At the DFT-LDA level, Pd3Co5Si2Ge2 (space group Pmm2, #25) shows a near-Fermi-level density of states (DOS, window half-width ≈ 0.4 eV) of 0.831 states/eV per atom, a spin polarisation of the electronic states near the Fermi level of -13.44 % and a maximum spin magnetic moment on a single atom of 0.444 μ_B. According to DFT (PBE), Fe10Nd4NaAs10 (space group I4/m, #87) has a mean atomic volume of 17 A^3/atom. At the DFT (PBE) level, In3Ag2Au (space group Amm2, #38) (+1% uniaxial strain along [100]) shows a near-Fermi-level density of states (DOS, window half-width ≈ 0.2 eV) of 0.284 states/eV per atom. At the SCAN level, thortveitite-type Cd2As2O7 (+1.5% biaxial strain in the (001) plane) shows a calculated band gap of 1.9 eV. At the rev-vdW-DF2 level, Sn5MgO6 (space group P4mm, #99) shows a hole effective mass (harmonic mean over directions) of 1.324 mₑ. According to r2SCAN meta-GGA, RuSi2 (space group Fm-3m, #225) (on the lattice of NiSi2) has a near-Fermi-level density of states (DOS, window half-width ≈ 0.2 eV) of 0.582 states/eV per atom and an average vF of 6.623 10⁵ m/s. According to DFT (PBEsol), InGaAlP3 (space group P3m1) (+1% biaxial strain in the (0001) plane) has a strain energy Es of 2.229 meV atom⁻¹ and an average of the two in-plane principal stresses (tension taken as positive) of 1.607 GPa. At the PBE+rVV10L level, Mo2S3Se (space group P3m1, #156) shows a mean atomic volume of 19 A^3/atom.